Within DD-PBE0, N_O in amorphous In-Ga oxide (In:Ga = 1:2) (at an O site originally bonded to Ga at 1.79 Å, Ga at 1.83 Å) (remark: a learned potential made the glass; not checked against measurements, and a related check on crystals missed; a single hole may be bound too weakly; one site in one model) is found to have a (+/0) CTL below the CBM of 1.21 eV, a (0/-) CTL below the CBM of 1.42 eV, a (+/0) CTL above the VBM of 2.85 eV and a (0/-) CTL above the VBM of 2.64 eV.
The reaction O-[C3H9Si]* + Hf(NMe2)4 → O-Hf(NMe2)3* + [C3H9Si]NMe2 (Hf(NMe2)4 = tetrakis(dimethylamido)hafnium) at a full inhibitor layer of (dimethylamino)trimethylsilane (bound by SiMe3(NMe2) + H* → SiC3H9* + C2H7N; 3.4 per nm²), less one molecule per cell, on a-TiO2 (4.1 OH/nm²) (in-plane cell area 1.46 nm²) was studied in rev-vdW-DF2//r2SCAN+rVV10 (remark: not checked against measurements; an unconfirmed saddle; one patch of a glass that a learned potential made), where its apparent barrier (transition state vs. separated reactants) equals 1.24 eV and its Ea from the adsorbed state equals 2.05 eV.
the surface reaction CH3NC(C)O_ads → CH3NCO_ads + C_ads over Ru(10-11) was studied in harmonic transition-state theory on optB88-vdW//rev-vdW-DF2 (remark: the same calculation in rev-vdW-DF2 missed its lab check on barriers), where its log₁₀ of the forward rate constant kf (s⁻¹) at 200 °C equals 6.3, its log₁₀ of the forward rate constant kf (s⁻¹) at 300 °C equals 7.5, its log₁₀ of the forward rate constant kf (s⁻¹) at 400 °C equals 8.4 and its lg(k_rev/s⁻¹) at 300 °C, site-normalised, unit coverages equals 1.3.
The reaction O-H* + IMe → O* and (IMe·H)* (IMe = 1,3-dimethylimidazol-2-ylidene) on a-SiO2 (4.1 OH/nm²) (A = 1.45 nm², P = 10 Pa) was studied in transition-state theory on rev-vdW-DF2//r2SCAN+rVV10 (remark: this method missed its lab check on sticking probabilities; no saddle was found; one patch of a glass that a learned potential made; the product can fall back, so it assumes a further step that takes 1 s; the reference surface relaxed to a lower form; the slab has a lower form), where its log10 of the net rate per site in s⁻¹ at 150 °C, ignoring competing reactions equals 4.4, its log10 of the net rate per site in s⁻¹ at 250 °C, ignoring competing reactions equals 4.4, its log10 of the net rate per site in s⁻¹ at 350 °C, ignoring competing reactions equals 3.2 and its log10 of the net rate per site in s⁻¹ at 450 °C, ignoring competing reactions equals 0.9.
Within r2SCAN+rVV10, NMe2Pr adsorbed on bare Cu(111) (adsorbed without dissociation, 1.14/nm²) is found to have a surface distortion energy of 0.13 eV, an adsorbate distortion energy of 0.10 eV, an E_int between the deformed adsorbate and surface of -1.37 eV and a nonlocal dispersion contribution to the adsorption energy of -0.56 eV.
wurtzite Al0.75Sc0.25N with B on 2.08% of the cation sites (stress-free, one quasi-random Al35Sc12BN48 cell) was studied in PBEsol, where its static dielectric constant perpendicular to c at fixed strain equals 9.77 and its κ33 (static, fixed strain) equals 13.05.
electron-impact ion-pair formation from gas-phase ZrF(NH2) yielding ZrF⁺ and NH2⁻ was studied in ωB97M-V//ωB97X-D3(BJ) (remark: not checked against measurements; a ground state's spin is unsure), where its 0 K thermochemical threshold energy equals 10.29 eV.
Within LC-ωPBE-D3(BJ)/SMD//B3LYP-D4, HF2⁻-mediated Ga–As bond scission in the GaAs model cluster Ga(OH)2(H2O)-AsH2 in water (3 extra explicit H2O, [etchant] = 1 M, incoming ligand coordinates to the metal first) (remark: this method missed its lab check; includes the metal's uptake of water; the metal may hold too few waters) is found to have a ΔG of the reactant complex vs. separated reactants (25 °C) of -2.7 kJ mol⁻¹, a Gibbs energy of activation Δ‡G for TS1 measured from the isolated reactants (formation of the Ga-F bond, 25 °C) of 29.5 kJ mol⁻¹, a free energy of intermediate 1 (bond not yet cleaved, new ligand other than water bound to the metal) at 25 °C with respect to the separated reactants of -8.7 kJ mol⁻¹, a ΔG of TS2 vs. separated reactants (H transfer, 25 °C) of 33.9 kJ mol⁻¹, a relative free energy of the bond-intact second intermediate bearing a new non-aqua ligand on the metal (25 °C, sum of isolated reactants set to zero) of 22.3 kJ mol⁻¹ and a Gibbs energy ΔG of the post-reactive complex relative to the reactants at infinite separation (25 °C) of -24.1 kJ mol⁻¹.
Within PBEsol, Nb on Ge's site in zinc-blende GeSi (space group F-43m) (ordered model, charge -1, 2 unpaired electrons) (remark: from a small supercell, whose images affect the defect strongly) is found to have an on-site IFC of Nb (isotropic) of 13.5 eV/Å².
atomic Cl adsorbed on Si(100)-(2×1), with one H on each dimer atom (coverage 0.85 per nm²) was studied in r2SCAN+rVV10 (remark: a bond of the surface opens; some Bader basins are ill defined), where its sum of the net atomic Bader charges over the adsorbate equals -0.79 e.
The reaction [C4H9S]* + Hf(NMe2)4 → NMe2* + [C4H9S]Hf(NMe2)3 (Hf(NMe2)4 = tetrakis(dimethylamido)hafnium) at a full inhibitor layer of butanethiol (bound by BuSH → C4H9S* + ½ H2; 6.1 per nm²) on clean cobalt (0001) surface (A = 1.47 nm², P = 10 Pa) was studied in transition-state theory on r2SCAN+rVV10 (remark: not checked against measurements; a surface atom is drawn up, over an unknown barrier; an inhibitor lifts off the surface, over an unknown barrier; from a constrained structure, not a true saddle; the final products' energy is unknown; with estimated vibrations), where its log10 of the net rate per site in s⁻¹ at 150 °C, ignoring competing reactions equals -54.0, its log10 of the net rate per site in s⁻¹ at 250 °C, ignoring competing reactions equals -44.7 and its log10 of the net rate per site in s⁻¹ at 350 °C, ignoring competing reactions equals -38.4.
Within r2SCAN+rVV10, molybdenum (110) surface, bare before adsorption, with 3.6 × 10¹⁴ N atoms/cm² adsorbed (0.84 nm² slab cell) (remark: from a provisional projection) is found to have a mean N-Mo ICOHP for added N bonded to 3 Mo of -5.10 eV and a mean BO(N–Mo) by ICOBI, added N bonded to 3 Mo of 0.78.